PBEsol on r2SCAN geometries gives In in solid solution in MoN in Pnma (rich limits set by the pure elements or spontaneous vacancies, ignoring other compounds) (remark: the same calculation in r2SCAN missed its lab check; the perfect host can distort, which makes this less sure; this route is in doubt) an activation energy for Mo-vacancy-mediated diffusion at equilibrium under Mo-rich conditions, referenced to the most stable site of 3.75 eV and a N-rich equilibrium activation enthalpy of diffusion via V_Mo, with its most stable site as the zero of energy of 2.68 eV.
LAK on r2SCAN geometries predicts that an O atom (bonded to 1 In and 2 Ga; 3.69 Å from the defect) at interstitial H (charge -1; as a hydroxyl; nearest metals Ga at 2.3 Å, Ga at 2.4 Å, Ga at 2.6 Å, Ga at 3.0 Å and In at 3.3 Å) in a-InGaO (In:Ga = 1:2) (remark: such values missed their lab check; a learned potential made the glass; metals trap two of the electrons, and in HSE06 such forms are almost never as stable as charge +1) has a ¹⁷O C_Q of 4.48 MHz.
LAK on r2SCAN geometries predicts that hexagonal ZnO (P63mc) in which Lu substitutes for 1.39% of the Zn (dopant concentration 5.9×10²⁰ cm⁻³) (periodic array of neutral dopants, at the undoped r2SCAN lattice, no spin-orbit coupling) (remark: not checked against measurements) has a Fermi level position above the CBM of 0.825 eV.
HSE06-D3(BJ)//r2SCAN+rVV10 with a ωB97M-V cluster correction gives the etch step (*Ge)SiH2Cl + H(g) → *Ge• + SiH3Cl(g) (H• breaking the last Si-Ge back bond, from the Si side) on Ge(111) terminated with one H per outermost Ge atom (1.25 nm² cell) (remark: r2SCAN+rVV10 missed its lab check on barriers; no saddle was found; semilocal DFT tends to lower or remove radicals' barriers) an overall activation energy with desorption included, taken as the largest climb from any state to a later one of 0.34 eV.
r2SCAN ΔSCF on r2SCAN+rVV10 geometries predicts that a C atom (in a molecule with no bond to the surface; bonded to 3 C) of intact adsorbed benzaldehyde on surface-hydroxylated (0001) α-Al2O3 (areal density of bridging OH = 15.3 nm⁻²) (coverage 0.73 per nm²) (remark: its lab check passed, but had no case like this; less sure, as electrons probably drifted into a level that the hole pulls down) has a C 1s core-level binding energy (CLBE, from the surface's pre-adsorption vacuum level, aligned to one measured peak) of 289.74 eV.
DFT-HSE06 gives O vacancy with added F near the amorphous HfO2/amorphous Al2O3 interface (5.5 Å into the amorphous HfO2 from interface 1) (remark: one site in one model; a lower structure may be missing; includes a wider rearrangement of the stack; not checked against measurements) a dissociation energy for release of a free F atom, EF = E_VBM of a-HfO2 of 2.39 eV and a F binding energy with EF at midgap of a-HfO2 (free-atom reference, positive = bound) of 5.17 eV.
harmonic transition-state theory on r2SCAN+rVV10//rev-vdW-DF2 predicts that the splitting of CH3OH* into CH3* and OH* on the NiAl(100) surface with aluminum as the outermost layer (remark: the same calculation in rev-vdW-DF2 missed its lab check on barriers; may include the slab's own magnetism) has a base-10 logarithm of the forward reaction rate constant in s⁻¹ at 200 °C of 5.8, a base-10 logarithm of the forward reaction rate constant in s⁻¹ at 300 °C of 7.4, a base-10 logarithm of the forward reaction rate constant in s⁻¹ at 400 °C of 8.5, a log10 of the site-normalized backward rate constant in s⁻¹ at unit coverages, 300 °C of -14.8 and a log10 of the reactive sticking coefficient at 300 °C of -0.1.
HSE06 at r2SCAN's lattice gives Ga-site Mg (Mg_Ga) in beta-Ga2O3 in C2/m (charge -1, at a 6-fold site of Ga, Cs symmetry, atom: the defect's Mg, with 6 O as neighbours) a highest single-atom vibrational wavenumber with all other atoms frozen of 390 cm⁻¹.
PBEsol on HSE06 geometries predicts that O-site N neighboring O-site N (N_O–N_O) in m-ZrO2 (charge +3, spin 1/2, on the O site with 3 Zr at a mean 2.09 Å and the O site with 3 Zr at a mean 2.09 Å, about C1 symmetry, nucleus: Zr with 5 O at 2.01 to 2.13 Å and 2 N at 2.30 to 2.36 Å, 2.3 Å from the atom with the most spin) (remark: the isotropic part lacks core polarization) has a b(⁹¹Zr) (axial hf coupling, A∥ = a + 2b) of -11.6 MHz.
DFT-HSE06 predicts that near-interfacial B_i defect in a SiO2/Si3N4 stack (1.1 Å into the amorphous Si3N4 from interface 2, bonded to 1 N + 2 O at charge +3, bonded to 1 N + 1 O + 1 Si at charge -1) (remark: one site in one model; a metastable level; the glass itself may hold the carrier; includes a wider rearrangement of the stack; its rebonding leaves an atom further out short of a bond; the defect moves or rebonds away from this site; this method missed its lab check) has a +2/+1 trap level above the valence band edge of amorphous Si3N4 of 0.57 eV, an EC − Et (+2/+1, a-Si3N4) of 3.87 eV, a +2/+1 trap level above the valence band edge of amorphous SiO2 of 2.90 eV and an EC − Et (+2/+1, a-SiO2) of 4.57 eV.
rev-vdW-DF2 predicts that Ni(tmeda)(C2H5)Cl adsorbed on Al-terminated Ni2Al3(10-11) (tmeda: tetramethylethylenediamine) (remark: a bond is so stretched that an adsorbate may be little more than its pieces; a pose with a barely broken bond is lower; some starts fell apart, so it may be short-lived) has a net atoms-in-molecules (AIM) charge of the adsorbate of -2.55 e, a work function change upon adsorption at one adsorbate per 1.93 nm² of -0.54 eV and a highest harmonic vibrational frequency of the adsorbate of 3054 cm⁻¹.
HISS + transition-state theory with r2SCAN prefactors gives amorphous indium gallium zinc oxide (In:Ga:Zn = 2:1:1 in atomic ratio) with interstitial oxygen (mean over sites) (remark: a learned potential made the glass; not checked against measurements; it may sooner change its charge at most sites; a lower hop is often missed) a log10 ν for the lowest-barrier move of the extra oxide ion, ν in s⁻¹, q = -2, at 100 °C of 0.1 and a log10 ν for the lowest-barrier move of the extra oxide ion, ν in s⁻¹, q = -2, at 250 °C of 3.9.
HSE06 on r2SCAN geometries gives an O atom (bonded to 2 In and 1 Zn; 3.79 Å from the defect) at two interstitial H from a split H2 (charge 0; as one H on metal and a hydroxyl; the metals nearest to either H are Zn at 1.7 Å, Zn at 1.8 Å, Zn at 2.2 Å, In at 2.6 Å and In at 2.8 Å) in amorphous InGaZnO_x (In/Ga/Zn molar ratio 2/1/3) (remark: such values missed their lab check; a learned potential made the glass; the sign means little, as η is near 1) a ¹⁷O C_Q of 4.95 MHz.
TASK gives O vacancy with added N near the amorphous HfO2/amorphous In2O3 interface (0.0 Å into the amorphous HfO2 from interface 1) (remark: one site in one model; shallow levels aren't counted; the defect moves or rebonds away from this site; includes a wider rearrangement of the stack; a more oxidized form may be more stable; its depth differs with its charge) a stable defect charge at EF − EV = 0, with EV that of a-In2O3 of 5 e.
PBEsol ΔSCF on r2SCAN+rVV10 geometries predicts that a C atom (bonded to H and 2 C; one of 4 alike) of intact adsorbed HfCp(NMe2)3 on hydroxylated wurtzite ZnO(0001), with 5.6 bridging OH per nm² (coverage 0.92 per nm²) (remark: not checked against measurements; the slab has an unscreened polarization field; partly dissociated, with a bond stretched by over 18%; a bond of the surface opens) has a ΔEB(C 1s) vs. C bonded to H, 2 C and Hf in HfCp(NMe2)3(g) of -3.56 eV.
DD-r2SCAN gives Hf-site Sc neighboring the Cu interstitial (Sc_Hf–Cu_i) in baddeleyite-type HfO2 (in its lowest form at each charge) (remark: not checked against measurements) a relaxation volume of the defect with charge 0 of 5.4 Å³, a strain derivative of the formation energy in charge state 0 under tensile biaxial strain in the (001) plane of -91 meV/% and a dE_f/dε (uniaxial stress ∥ [100], tensile ε > 0, q = 0) of -50 meV/%.